First-principles data

[PET-OMat-S (machine-learned potential)] ZnPt2Ge2 [P-3m1, #164]: V/N = 17 Å³/atom
[PBEsol] Ti4SrBa5O14 [Amm2, #38], at 1.5 GPa: V/N = 14 Å³/atom